Simulation summary

formula; symmetry; system; functional; remark; result
clean Si(100)-p(2×2) with buckled dimers; -; "Cl atom (in CH3Cl2Si; bonded to Si; one of 2 alike) of reacted SiMeCl3 (split into CH3Cl2Si (on Si) and Cl (on Si)), adsorbed at an areal density of 0.85/nm²"; r²SCAN on r²SCAN+rVV10 geometries; other products may be lower; "Bader charge of Cl (ground state) -0.75 e; Bader charge of Cl (with the core hole, counting its charge) 0.00 e; adsorbate's gain of Bader electrons with the core hole (which overstates the charge transfer) 0.40; range of the initial-state Cl 2p3/2 shifts over the like atoms (highest less lowest) 0.05 eV"
TiAl3; I4/mmm; interstitial Cl, most stable site, Cl next to 3 Al and 2 Ti, host Al displaced off the lattice sites; r2SCAN; -; "Bader charge of Cl -1.48 e; Bader volume of Cl 18.2 Å³"